Simulation summary

## tetragonal ordered In0.25Ga0.25Al0.5Sb [I-4, #82], Cd dopant on an In site, 1 out of 5
BEEF-vdW results
remark: doubtful: it includes the strain energy of another functional's geometry
energy of substitution: 0.46 eV

## Ge$_{2}$Si$_{3}$C$_{2}$ [R3m], point defect As$_{Ge}$ (site 1 of 4), sublattice concentration 1/12
PET-OMat-S (machine-learned potential) results
energy of substitution: -0.10 eV

## V$_{4}$Al$_{5}$ [I4/mmm], point defect Nb$_{V}$, sublattice concentration 1/12
hybrid DFT (HSE06) results
energy of substitution: -0.17 eV

## Pd9Ag2Sn [P4/mmm], Cd substituting for Sn, 1 in 4
BEEF-vdW results
energy of substitution: 0.81 eV

## BaPd2Cu3 [P6/mmm], Au substituting for Pd, 1 in 12
r²SCAN+SOC results
remark: doubtful: it includes the strain energy of another functional's geometry
energy of substitution: -0.11 eV

## Sb4SeTe5 [R3m], Sn substituting for Sb (site 2 of 4), 1 in 16
optB88-vdW results
remark: doubtful: it includes the strain energy of another functional's geometry
energy of substitution: -0.27 eV

## Ru3Cu8 [C2/m], Co substituting for Ru (next to 11 Cu and 1 Ru), 1 in 9
DFT (PBEsol) results
energy of substitution: -0.30 eV

## Fe$_{5}$Co$_{2}$Ni [R3m], point defect Al$_{Fe}$ (site 2 of 5), sublattice concentration 1/20
DFT (PBEsol) results
energy of substitution: -1.25 eV

## 2H-niobium(IV) sulfide, point defect As$_{S}$, sublattice concentration 1/16
optB88-vdW results
remark: doubtful: it includes the strain energy of another functional's geometry
energy of substitution: 2.10 eV

## La$_{2}$Hf$_{3}$O$_{9}$ [I23], point defect Sc$_{Hf}$, sublattice concentration 1/6
DFT (r2SCAN) results
remark: doubtful
energy of substitution: 2.81 eV

## Ir$_{2}$RhGa$_{4}$ [I4/mmm], point defect Ru$_{Rh}$, sublattice concentration 1/4
BEEF-vdW results
remark: doubtful: it includes the strain energy of another functional's geometry
energy of substitution: 0.48 eV

## Al$_{5}$AsSb$_{4}$ [I$\bar{4}$], point defect P$_{Sb}$, sublattice concentration 1/16
DFT (r2SCAN) results
energy of substitution: -0.64 eV

## NaTlS$_{3}$ [Cm], point defect Cl$_{S}$ (next to 2 S), sublattice concentration 1/18
DFT (r2SCAN) results
energy of substitution: -0.80 eV

## Sc$_{2}$RuZn$_{2}$ [I4/mmm], point defect In$_{Zn}$, sublattice concentration 1/10
DFT (PBEsol) results
energy of substitution: 0.23 eV

## Zr$_{2}$PdAl$_{3}$ [R$\bar{3}$m], point defect Hf$_{Zr}$, sublattice concentration 1/8
hybrid DFT (HSE06) results
energy of substitution: 0.22 eV

## AgAl$_{5}$ [P$\bar{3}$m1], point defect Ni$_{Al}$ (site 1 of 3), sublattice concentration 1/20
DFT (PBEsol) results
energy of substitution: -0.84 eV

## TaGe$_{2}$ (tantalum digermanide) [P3$_{2}$12], point defect Zn$_{Ge}$, sublattice concentration 1/18
SevenNet-0 (machine-learned potential) results
energy of substitution: 0.36 eV

## ZrSiO4 [I41/amd], Rh substituting for Si, 1 in 6
r²SCAN+D3(BJ)-ATM results
energy of substitution: 9.79 eV

## LaTiPO [P4/nmm], point defect Y$_{La}$, sublattice concentration 1/8
DFT (PBEsol) results
energy of substitution: 0.02 eV

## filled beta-Mn-type Mo$_{3}$Ni$_{2}$N, point defect S$_{N}$, sublattice concentration 1/4
r²SCAN+rVV10 results
energy of substitution: 2.77 eV

## SC16 GaAs [Pa-3], Pt substituting for Ga, 1 in 32
MACE-MPA-0 (machine-learned potential) results
energy of substitution: 0.56 eV

## HfRh$_{6}$Ge$_{3}$P [P$\bar{6}$m2], point defect As$_{Ge}$, sublattice concentration 1/9
PET-MAD-S 1.6 (machine-learned potential) results
energy of substitution: 0.04 eV

## VNi2Al [P4/mmm], Pd substituting for Ni, 1 in 16
hybrid DFT (HSE06) results
energy of substitution: -0.28 eV

## B2 IrAl, point defect Zr$_{Ir}$, sublattice concentration 1/16
PET-OMat-S (machine-learned potential) results
energy of substitution: 2.75 eV